DFT results

formula & system & functional & remark & log10(k$_{des}$/s⁻¹) at 200 °C & log10(k$_{des}$/s⁻¹) at 300 °C & log10(k$_{des}$/s⁻¹) at 400 °C \\
\hline
HiPr-amd adsorbed on Al/Cu-terminated η2-CuAl(001) (axes b < c < a) & HiPr-amd: N,N'-diisopropylacetamidine & detailed balance with unit sticking on optB88-vdW//rev-vdW-DF2 & the same calculation in rev-vdW-DF2 missed its lab check on binding energies & -2.6 & 1.4 & 4.2 \\
HF adsorbed on Si-terminated ZrSi2(021) (axes c < a < b) & - & detailed balance with unit sticking on RPBE//rev-vdW-DF2 & the same calculation in rev-vdW-DF2 missed its lab check on binding energies & 13.5 & 13.8 & 13.9 \\